Simulation summary

1. FePdTe2 (No. 164): r2SCAN energy of formation -0.13 eV/atom
2. Cd2Mg2SeTe3 (No. 6): LAK energy of formation -0.86 eV/atom